DFT results

r²SCAN gives N on O's site with added H near the interface of amorphous SiO₂ on amorphous InGaZnO₄ (model 2) (6.4 Å into the amorphous InGaZnO4 from interface 1) (remark: one site in one model; one charge is only metastable; the glass itself may hold the carrier; the defect moves or rebonds away from this site; includes a wider rearrangement of the stack; an unsure charge correction; its depth differs with its charge; the same calculation in HSE06 missed its lab check) a trap energy E_T − E_V for the +5/+4 transition, with respect to the a-InGaZnO₄ valence band of 1.58 eV.